Computed values

Compound, Method, Remark, Share of linked metal-oxygen polyhedra that share a corner [%], Share of linked metal-oxygen polyhedra that share an edge [%], Share of linked metal-oxygen polyhedra that share a face [%]
amorphous In-Ga-Zn-O (In:Ga:Zn = 2:1:1), DFT-r2SCAN, a learned potential made the glass, 77, 22, 0
amorphous In-Nb oxide (In:Nb = 5:1), DFT-r2SCAN, a learned potential made the glass; not checked against measurements, 70, 29, 1